{"formula": "non-crystalline SiCN hydrogenated to 39 at.% H (cell formula Si₃₆N₂₂C₂₈H₅₄)", "case": "reaction Si-H + HF → Si-F + H2 of one molecule with one Si-H bond, at one 1.47 Å bond picked as typical, with the attacked Si bonded to 1 H and 3 N, and the leaving H to 1 Si, with the molecule beside it, before it reacts", "xc": "r2SCAN+rVV10", "remark": "the glass is a bond-switching model", "d(Si–H) between the attacked and leaving atoms [Å]": 1.47, "internuclear distance r between the attacked silicon and the fluorine of the attacking molecule [Å]": 3.87, "distance d(F–H) between the molecule's F and the H being transferred [Å]": 0.99, "H–H distance between the leaving and transferred atoms [Å]": 4.21}
{"formula": "Si₄₀C₄₄H₆₀ model of a-SiC:H at 42 at% H", "case": "reaction Si-H + NH3 → Si-NH2 + H2 of one molecule with one Si-H bond, at one 1.49 Å bond picked for a low transition state, with the attacked Si bonded to 1 H and 3 C, and the leaving H to 1 Si, at the transition state", "xc": "r2SCAN+rVV10", "remark": "the glass is a bond-switching model; the highest of 2 saddles", "d(Si–H) between the attacked and leaving atoms [Å]": 1.99, "internuclear distance r between the attacked silicon and the nitrogen of the attacking molecule [Å]": 1.89, "distance d(N–H) between the molecule's N and the H being transferred [Å]": 1.02, "H–H distance between the leaving and transferred atoms [Å]": 2.09}
{"formula": "hydrogenated silicon nitride glass (SiN:H, H atomic fraction 20%) represented by Si₄₄N₆₂H₂₆", "case": "reaction Si-H + CH3OH → Si-OCH3 + H2 of one molecule with one Si-H bond, at one 1.48 Å bond picked for a low transition state, with the attacked Si bonded to 1 H and 3 N, and the leaving H to 1 Si, with the molecule beside it, before it reacts", "xc": "r2SCAN+rVV10", "remark": "the glass is a bond-switching model", "d(Si–H) between the attacked and leaving atoms [Å]": 1.48, "internuclear distance r between the attacked silicon and the oxygen of the attacking molecule [Å]": 4.86, "distance d(O–H) between the molecule's O and the H being transferred [Å]": 0.97, "H–H distance between the leaving and transferred atoms [Å]": 5.46}